First-principles data

[HSE06] SnReS4 [C2/m], at 6 GPa: density of electronic states g(E) within roughly 0.2 eV on either side of the Fermi level = 0.312 states/eV per atom, DOS spin polarization near E_F = 15.48 %, largest local magnetic moment (spin contribution) = 0.812 μB